* HfZrO4 in Pc, No. 7, Co at the Hf position (Co_{Hf}), polar orthorhombic phase, Hf and Zr in alternate (001) planes, charge 0, spin 5/2, about C1 symmetry, nucleus: Zr with 7 O at 2.05 to 2.29 Å, 3.65 Å from the atom with the most spin: HSE06 hybrid DFT (remark: hardly checked against measurements for such a metal; a lower, rearranged state exists; the isotropic part is numerically unsure by about 3 MHz; the isotropic part lacks core polarization) zirconium-91 principal hyperfine coupling (smallest in magnitude) -1.67 MHz, intermediate-magnitude principal value of the ⁹¹Zr hyperfine tensor -1.97 MHz, ⁹¹Zr hyperfine interaction tensor eigenvalue of greatest magnitude -3.13 MHz
* diffusion of the pair of substitutional Mn and a vacancy on Ni sites along the (110) twin boundary in MnP-type NiSi: r2SCAN meta-GGA (remark: not checked against measurements) activation energy for migration along [001] 2.25 eV, activation energy for migration along [1-10] 2.25 eV, excess migration barrier over bulk for the easiest direction -0.21 eV, migration barrier in the easiest direction minus the bulk's, plus the segregation energy -0.88 eV
* α-quartz GeO2 in P3_121, No. 152, Y at the Ge position (Y_{Ge}), charge +2, spin 3/2, about C1 symmetry, nucleus: Ge with 4 O at 1.74 to 1.79 Å, 1.79 Å from the atom with the most spin: r2SCAN on HSE06 geometries (remark: a lower, rearranged state exists; a state with opposed spins is lower; the ground state is unsure) net spin within the atom's Voronoi cell -0.011 electrons
* a-InGaO (In:Ga = 1:2), O atom (bonded to 1 In and 2 Ga; 2.21 Å from the defect) at interstitial H (charge +1; as a hydroxyl; nearest metals Ga at 2.3 Å, Ga at 2.4 Å, In at 2.8 Å, Ga at 3.0 Å and Ga at 3.0 Å): LAK on r2SCAN geometries (remark: such values missed their lab check; a learned potential made the glass) ¹⁷O NMR quadrupolar coupling parameter C_Q 4.55 MHz
* gas-phase dissociative electron attachment e⁻ + ScCl2(OtBu) → ScCl2⁻ + OtBu: PBE0-D3(BJ)//ωB97X-D3(BJ) (remark: not checked against measurements) thermochemical threshold at 0 K 3.63 eV
* additional silver atom in the amorphous TiO2 matrix, charge +1, mean over cells: r2SCAN meta-GGA (remark: not checked against measurements; a learned potential made the glass; a lower path may be missing) ΔE‡ for 10 Å migration from the lowest-energy site 1.70 eV
* cubic OsAl in Pm-3m, No. 221, Ca diffusion via vacancies, on Os's site, paired with a vacancy of Os: r2SCAN meta-GGA QB(Ca, TS) from Bader charge analysis 1.14 e, μ(Ca) at the transition state 0 μB, transition-state relaxation volume 14.3 Å3, minimum Ca-Al distance at the transition state 2.71 angstrom, minimum Ca-Os distance at the transition state 2.96 angstrom
* InGaZnO4 (amorphous), In atom (bonded to 5 O; to 6 O without the defect; 2.37 Å from the defect) at an O vacancy with one H 4.1 Å away (charge -1; as H on metal; the missing O was bonded to 2 Ga and 1 Zn; the metals nearest to the vacant site are In at 2.0 Å, In at 2.1 Å, In at 2.4 Å, Ga at 2.8 Å and Ga at 3.5 Å): r2SCAN meta-GGA (remark: such values missed their lab check, which had only other elements; a learned potential made the glass; it may ionize in a larger cell; metals trap two of the electrons, and in HSE06 such forms are almost never as stable as charge +1) nuclear quadrupole interaction constant C_Q(¹¹⁵In) -346 MHz, quadrupolar asymmetry parameter ηQ 0.29